r2SCAN+D3(BJ) predicts that cinnabar-phase mercury(II) selenide (space group P3<sub>1</sub>21, #152) (remark: doubtful) has a near-Fermi-level density of states (DOS, window half-width ≈ 0.2 eV) of 0.400 states/eV per atom.